Simulation summary

At the PBEsol + spin-orbit coupling level, LaSn (space group Cmcm, no. 63) shows an ω$_p$ (E ∥ a) of 1.5 eV, a b-axis plasma energy of 2.5 eV and an ω$_p$ (E ∥ c) of 4.0 eV.
At the DFT (r2SCAN) level, AlOZr$_3$ (space group Cmcm, no. 63) shows an unscreened plasma energy ħω_pl of 3.6 eV, a root mean square electron velocity on the Fermi surface of 0.43 ×10⁶ m/s, a sum of the spin-up and spin-down DOS at the Fermi energy of 0.48 per eV per atom, a λ$_e$-ph of 0.41, a transport electron-phonon coupling constant of 0.45 and an energy below which phonons contribute 50% of the transport coupling constant λ$_{tr}$ of 20 meV.
At the DFT (r2SCAN) level, CaRu2Ge2 (space group I4/mmm) shows an ω$_p$ (E ∥ a) of 3.3 eV and an ω$_p$ (E ∥ c) of 2.2 eV.
At the DFT (r2SCAN) level, IrLaRh (space group Imma, no. 74) shows an unscreened plasma energy ħω_pl of 3.1 eV, a root mean square electron velocity on the Fermi surface of 0.43 ×10⁶ m/s, a sum of the spin-up and spin-down DOS at the Fermi energy of 0.38 per eV per atom, a λ$_e$-ph of 0.31, a transport electron-phonon coupling constant of 0.32 and an energy below which phonons contribute 50% of the transport coupling constant λ$_{tr}$ of 12 meV.
At the DFT (r2SCAN) level, PtZn3 (space group I4/mmm) shows an ω$_p$ (E ∥ a) of 7.5 eV and an ω$_p$ (E ∥ c) of 5.2 eV.
At the PBEsol + spin-orbit coupling level, HfNTa (space group P4/nmm, no. 129) shows an ω$_p$ (E ∥ a) of 5.3 eV and an ω$_p$ (E ∥ c) of 4.2 eV.
According to DFT (r2SCAN), Al$_5$Ca$_2$Cu$_5$ (space group Pmmm, no. 47) has an unscreened plasma energy ħω_pl of 5.2 eV, a root mean square electron velocity on the Fermi surface of 0.67 ×10⁶ m/s, a sum of the spin-up and spin-down DOS at the Fermi energy of 0.38 per eV per atom, a λ$_e$-ph of 0.33, a transport electron-phonon coupling constant of 0.33 and an energy below which phonons contribute 50% of the transport coupling constant λ$_{tr}$ of 21 meV.
According to DFT (PBEsol), NiAs-type CrSb (space group P63/mmc) has a Drude plasma frequency for carriers of each spin separately of 1.7 eV, a density of states at the Fermi level per spin of 0.17 per eV per atom, an EPC constant λ (each spin) of 0.19 and a λ$_{tr}$ (each spin) of 0.22.